Computed values

Cs1 Hg1 N3 O6 [R3, rhombohedral] (-1.5% (0001) biaxial strain) was studied in GGA-PBEsol, where its atomic volume equals 15 Å^3/atom.
Within SevenNet-0 (machine-learned potential), Al2 Ga6 Y1 [P6/mmm, hexagonal] (remark: without LO-TO splitting) is found to have a highest-frequency Γ mode without LO–TO splitting of 194 cm-1.
SnReTe4 [P2/m] was studied in rev-vdW-DF2, where its formation energy equals 0.0 eV atom⁻¹.
C2 N4 O4 S3 [C2/c, monoclinic] (-3% biaxial strain parallel to (001), zero out-of-plane strain) was studied in r2SCAN+D3(BJ), where its calculated lowest direct bandgap equals 1.820 eV.
Within r²SCAN, Cu2 Hg1 S2 Se2 Sn1 [Fmm2, orthorhombic] (-0.8% (001) biaxial strain) is found to have a largest Cu–ligand distance in the first coordination shell of 2.430 Å and a relative change in the (001) interplanar spacing of 1.058 %.
ordered Hf₀.₂₅Zr₀.₂₅Ti₀.₅O₂ [Cm, monoclinic] (-0.8% (001) biaxial strain) was studied in GGA-PBEsol, where its calculated lowest direct bandgap equals 2.971 eV.
Cu1 Hf1 Li1 S4 Zn1 [P222, orthorhombic] (-1% uniaxial deformation along [010]) was studied in TPSS, where its me* equals 0.51 m0.
LaPt4AuGa2 [R-3m] was studied in PET-OMat-S (machine-learned potential), where its incompressibility equals 119 GPa.
Within r2SCAN+D3(BJ), Mo1 S3 Se1 Sn1 [C2/m, monoclinic] is found to have a unit-cell parameter a of 24.76 Å, a unit-cell edge length b of 3.405 Å, a c-axis lattice parameter of 6.242 Å, a density of 5.071 g/cc, a mean nearest-neighbour (NN) spacing of 2.462 Å and an angle between the a and c axes of the conventional cell of 104.0 deg.
Within BLYP, Pb5Ge4Si7 [Pm] (+1.8% shear strain between [010] and [001]) is found to have a calculated energy gap of 0.0 eV.
Within PET-OMat-S (machine-learned potential), Ag1 Mg4 Pt2 [R3̄m, rhombohedral] is found to have a min. optical phonon freq. at Γ (imag. as negative) of 62.13 cm-1.
Al1 Cu1 Hg2 Se4 [Cm, monoclinic] (-1% uniaxial deformation along [001]) was studied in r²SCAN (remark: doubtful: the gap is so narrow that the bands may be crossed or inverted), where its calculated lowest direct bandgap equals 0.017 eV.
Within r²SCAN, Al3 Nb2 Pt1 [P6₃/mmc, hexagonal] is found to have a density of 8.215 g/cc, a mean nearest-neighbour (NN) spacing of 2.623 Å, a unit-cell parameter a of 5.196 Å, a c-axis lattice parameter of 7.987 Å and an average Pt-site bond length (6 nearest neighbors) of 2.520 Å.
VRh [P4/mmm] (at 3 GPa) was studied in r²SCAN, where its ΔV/V equals -1.155 %.
ordered MoS₀.₅Se₁.₅ [Pmm2, orthorhombic] was studied in HISS, where its calculated energy gap equals 1.2 eV.
C1 In1 Nb1 Ta1 [P3̄m1, trigonal] was studied in GGA-PBEsol, where its atomic volume equals 15 Å^3/atom.